Crystal & Symmetry & Method & p-type Fermi level limit above Ev [eV] & n-type Fermi-level pinning position below the conduction band edge [eV] \\
\hline
MgCd4Te5 & I-4 & the study of doping limits (r²SCAN+rVV10, against HSE06's band edges) & 0.00 & -0.09 \\